First-principles data

compound & system & theory & remark & ⁷¹Ga quadrupole coupling constant (C_Q) [MHz] & asymmetry parameter of the nuclear quadrupole interaction \\
\hline
low-density amorphous structure of InGaZnO$_4$ at 5.24 grams per cubic centimetre & Ga atom (bonded to 4 O; 3.91 Å from the defect) at interstitial H (charge -1; as H on metal; nearest metals In at 1.8 Å, Zn at 2.7 Å, Zn at 2.7 Å, Ga at 2.9 Å and Ga at 3.3 Å) & DFT-r2SCAN & such values missed their lab check; a learned potential made the glass; usually not the lowest form at this charge & 12.0 & 0.36 \\